Computed values

* Al3GaMg2O8 [Cm], +1.5% [010] uniaxial strain: mBJ electron effective mass m* 0.41 mₑ
* β-silicon nitride, +2.25% equibiaxial strain in (11-20): PBE+D3(BJ) electron effective mass m* 0.50 mₑ; vs observed: Si3N4 (amorphous): electron mass = 0.5 m_e (film, approximate value)
* β-tin(II) sulfide, -1.2% [001] uniaxial strain: rev-vdW-DF2 cell length a 4.109 Å, cell length b 11.53 Å, lattice constant c 4.052 Å, theoretical density 5.217 g/cm³, mean nearest-neighbor separation 2.606 Å, min. S–1NN distance 2.606 Å; vs observed: unstrained SnS (Pnma): density = 5.27 g/cm³
* SnZnTe2 [P4/mmm]: DFT-LDA lowest zone-center optical phonon frequency (negative if imaginary) -68.29 cm^-1
* BiCuS3 [C2/m], under 6 GPa: DFT (PBEsol) computed band-gap energy 0.00 eV
* AsBiCd2Te6 [P31m]: DFT-LDA (remark: doubtful: it includes the strain energy of another functional's geometry) E_form 0.00 eV atom⁻¹
* Br4CuKRb [I-4m2]: DFT (PBEsol) computed band-gap energy 0.18 eV
* C8GeSi7 [P3m1], +1.5% strain along [0001], no Poisson relaxation: DFT (PBE) hole eff. mass (directional harmonic avg.) 0.599 mₑ, strain energy per atom 3.746 meV atom⁻¹, uniaxial stress σ (positive in tension) 7.495 GPa
* GaInO3 [R3c], -1.5% equibiaxial strain in (11-20): GLLB-SC computed band-gap energy 3.43 eV; vs observed: unstrained GaInO3 (β-Ga2O3 type, C2/m): band gap = 3.3 eV (approximate)
* tantalum(V) oxide [Pmmn], -1.2% equibiaxial strain in (001): SevenNet-0 (machine-learned potential) strain energy per atom 5.529 meV atom⁻¹, average in-plane stress (tensile positive) -5.262 GPa
* O4TaTi [Cmc21], under 5 GPa: DFT (r2SCAN) total magnetic moment per atom 0.17 Bohr magnetons per atom
* sodium antimonide [Pmm2], +2.4% strain along [010], no Poisson relaxation: DFT (PBEsol) uniaxial stress σ (positive in tension) 1.029 GPa